Calculated properties

BeSnGe2As4 (I-42m, No. 121) by DFT-PBEsol → calculated band gap 0.00 eV